First-principles data

At the SOGGA level, SnIn2Pt4Ca (space group R-3m) shows a calculated band gap of 0.00 eV.
At the DFT-HSE06 level, Ga8P7Sb (space group I-42m) (-1.6% equibiaxial strain in (001)) shows a cell length a of 5.452 Å, a c of 22.45 Å, a crystal density of 4.461 g/cm³, an average nearest-neighbour interatomic distance of 2.370 Å, a d_min(Sb–first shell) of 2.549 Å and a longest Sb bond length in the first coordination shell of 2.549 Å.
According to SevenNet-0 (machine-learned potential), TaLu2YO7 (space group Cmcm) (+0.75% equibiaxial strain in (001)) has an average volume per atom of 13.1 Å3/atom.
According to MACE-MPA-0 (machine-learned potential), Pd2USi2 (space group I4/mmm) (+1.2% equibiaxial strain in (001)) has a total energy per atom referenced to zero strain of 2.075 meV per atom and an average in-plane normal stress (+ tensile, − compressive) of 1.582 GPa.